Calculated properties

RPBE//rev-vdW-DF2 gives the reaction acac* → CH3C(O)CC(CH3)O* + H* on Ir(211) (acac: acetylacetonate) (remark: not checked against measurements) a ΔE_rxn (species adsorbed separately) of -0.48 eV.